When monoclinic C11H17NO6 (P21) is calculated with r2SCAN+rVV10, the carbon 2p occupation number per atom is 2.6, the centroid of the occupied C 2p PDOS (E_VBM = 0) is -4.71 eV, the hydrogen 1s occupation number per atom is 0.7, the centroid of the occupied H 1s PDOS (E_VBM = 0) is -4.60 eV, the oxygen 2p occupation number per atom is 4.4 and the centroid of the occupied O 2p PDOS (E_VBM = 0) is -3.36 eV.

When In8Ga3Sn4 (P-4m2) is calculated with r2SCAN, the volume per atom is 25.5 Å3/atom.

When Fe2AuAl3 (P4/mmm) is calculated with r2SCAN (remark: With all its spins parallel, the crystal lies 40 meV per spin above this order in r2SCAN, which is far less than in the model. So its spins don't follow the model, and none of these values can be relied on), the mean local plus induced spin moment per Fe atom is 1.4 Bohr magnetons.

When rhombohedral Tl2CaPbO6 (R3) is calculated with HSE06, the calculated electronic band gap is 1.32 eV.